{"formula": "α-AlF3(01-12) plus one AlF3 unit", "case": "added Al atom (originally bonded to 5 F) carrying 2 acnac (the surface has 2 F fewer; acnac = 4-iminopent-2-en-2-olate), lateral cell area of 1.92 nm²", "xc": "r2SCAN+rVV10", "net Bader charge on the Al atom [e]": 2.61, "total Bader charge of the ligands [e]": -1.60, "outward relaxation of the Al atom [Å]": 0.70, "smallest bond length linking the aluminum atom to the surface [Å]": 1.80, "residual coordination number of the Al atom to the surface": 2}
{"formula": "Al substituting for N in a stack of amorphous Ta2O5 sandwiched between TiN(001) electrodes, with 5.2 nm⁻² of excess O", "case": "interface 1, 1.5 Å from the electrode's outer plane, site bound to 5 Ti, 8.6×10¹³ /cm²", "xc": "GGA-PBEsol", "remark": "one site in one model; the defect moves or rebonds away from this site", "Q_Bader(Al) [e]": 1.78}